First-principles data

(100) K2CdSbH surface (P21/m), 7.1 Å thick by vdW-DF2 -> E_surf 0.21 J m-2
(110) Y5PdCu4 surface (P4/mmm), 4.9 Å thick by HSE06 (remark: doubtful: it includes the strain energy of another functional's geometry) -> E_surf 1.09 J m-2
(001) Ir2Rh surface (I41/amd), 11.4 Å thick by LDA (remark: doubtful: it includes the strain energy of another functional's geometry) -> E_surf 3.22 J m-2
CaMg3 (P63/mmc), (10-11) surface, 11.8 Å film by HSE06 (remark: doubtful: it includes the strain energy of another functional's geometry) -> E_surf 0.67 J m-2
Ir4Co (R-3m), (10-11) surface, 9.3 Å film by PBEsol -> E_surf 3.20 J m-2
(010) Pd3As2 surface (Ibam), 15.4 Å thick by r²SCAN -> E_surf 0.65 J m-2
(110) Cu2HgSiSe2Te2 surface (Fmm2), 11.8 Å thick by r2SCAN+D3(BJ) (remark: doubtful: it includes the strain energy of another functional's geometry) -> E_surf 0.61 J m-2
(001) Mg2Au3Ag4 surface (C2/m), 8.1 Å thick by HSE12s+SOC (remark: doubtful: it includes the strain energy of another functional's geometry) -> E_surf 1.09 J m-2